First-principles data

orthorhombic ordered Mo0.5W0.5O2 (#65) by WC → electronic DOS in a window of about ±0.2 eV centered on the Fermi energy 0.289 states/eV per atom
TiMoCN (P3m1) by GGA-PBEsol → electronic DOS in a window of about ±0.2 eV centered on the Fermi energy 0.362 states/eV per atom
cubic TiWRh4 (#216) by PW91 → electronic DOS in a window of about ±0.2 eV centered on the Fermi energy 1.571 states/eV per atom
tetragonal ScNiO3 (#99), in the unit cell of ScFeO3 by PBE+U → electronic DOS in a window of about ±0.2 eV centered on the Fermi energy 0.344 states/eV per atom, electron spin polarization in an energy window around E_F 71.74 %, largest on-site spin moment 1.419 Bohr magnetons
hexagonal ordered NbGe0.5Sn0.5 (#187) by PW91 → electronic DOS in a window of about ±0.2 eV centered on the Fermi energy 0.664 states/eV per atom, average Fermi velocity 3.363 10⁵ m/s
trigonal Ge2Au2Te5 (#164) by LAK (remark: doubtful) → electronic DOS in a window of about ±0.2 eV centered on the Fermi energy 0.381 states/eV per atom
orthorhombic ZrVSi2 (#26) by GGA-PBE → electronic DOS in a window of about ±0.2 eV centered on the Fermi energy 0.632 states/eV per atom
tetragonal PtCu (#123), external pressure of 3 GPa by GGA-PBEsol → electronic DOS in a window of about ±0.2 eV centered on the Fermi energy 0.890 states/eV per atom, average Fermi velocity 4.015 10⁵ m/s
B2 MgAu, external pressure of 5 GPa by PW91 → electronic DOS in a window of about ±0.2 eV centered on the Fermi energy 0.279 states/eV per atom, average Fermi velocity 13.50 10⁵ m/s
LaPtGe (I41md) by TPSS → electronic DOS in a window of about ±0.2 eV centered on the Fermi energy 0.631 states/eV per atom
columbium (Nb) by GGA-PBE → electronic DOS in a window of about ±0.2 eV centered on the Fermi energy 1.556 states/eV per atom, average Fermi velocity 5.490 10⁵ m/s
tetragonal MnFePd3Ni3 (#99), biaxially strained by -1% in the (001) plane by r2SCAN+rVV10 → electronic DOS in a window of about ±0.2 eV centered on the Fermi energy 0.504 states/eV per atom, electron spin polarization in an energy window around E_F -43.30 %, largest on-site spin moment 3.938 Bohr magnetons
L12 scandium trialuminide, in the unit cell of ScGa3 by DFT-LDA → electronic DOS in a window of about ±0.2 eV centered on the Fermi energy 0.294 states/eV per atom
orthorhombic Ag3CuPd2Sn2 (#38), in the unit cell of Ag3CuNi2Sn2 by r²SCAN (remark: doubtful) → electronic DOS in a window of about ±0.2 eV centered on the Fermi energy 0.303 states/eV per atom
tetragonal niobium(IV) oxide (NbO2) (#141) by GGA-PBE → electronic DOS in a window of about ±0.2 eV centered on the Fermi energy 0.245 states/eV per atom
HfZr2CN2 (P3m1), -2% biaxial strain in the (11-20) plane by GGA-PBE → electronic DOS in a window of about ±0.2 eV centered on the Fermi energy 0.284 states/eV per atom, E_strain 16.57 meV/atom, average in-plane stress (tensile positive) -11.04 GPa
monoclinic ordered PtNiGe0.5Si1.5 (#6) by GGA-PBE → electronic DOS in a window of about ±0.2 eV centered on the Fermi energy 0.344 states/eV per atom
RuIrGeSi (P4mm) by GGA-PBE → electronic DOS in a window of about ±0.2 eV centered on the Fermi energy 0.497 states/eV per atom, average Fermi velocity 4.742 10⁵ m/s
tetragonal PtPb3Se3Te (#123) by PW91 → electronic DOS in a window of about ±0.2 eV centered on the Fermi energy 0.369 states/eV per atom
trigonal Hf2TiSe4Te2 (#156), biaxially strained by +0.8% in the (0001) plane by DFT-LDA (remark: doubtful) → electronic DOS in a window of about ±0.2 eV centered on the Fermi energy 0.217 states/eV per atom
WSnS4, isolated sheet by r²SCAN (remark: doubtful) → electronic DOS in a window of about ±0.2 eV centered on the Fermi energy 0.255 states/eV per atom
Y2CrCoO6 (P-6m2) by GGA-PBEsol → electronic DOS in a window of about ±0.2 eV centered on the Fermi energy 0.635 states/eV per atom, electron spin polarization in an energy window around E_F -5.58 %, largest on-site spin moment 2.232 Bohr magnetons
hexagonal VReS2Te2 (#187), biaxially strained by +1% in the (0001) plane by PBE+D3(BJ) → electronic DOS in a window of about ±0.2 eV centered on the Fermi energy 0.579 states/eV per atom, E_strain 2.299 meV/atom, average in-plane stress (tensile positive) 1.946 GPa
VMoTe4, isolated sheet, in the unit cell of WMoTe4 by GGA-PBEsol → electronic DOS in a window of about ±0.2 eV centered on the Fermi energy 0.638 states/eV per atom